DFT results

1. Br-terminated Si(111) (one Br per surface Si atom), etch step (*Si)3SiBr + MeOH(g) → (*Si)3Si(OCH3) + HBr(g) (MeOH replacing Br), 1.15 nm² cell: r2SCAN+rVV10 newly formed Si–O bond distance in the product state 1.62 Å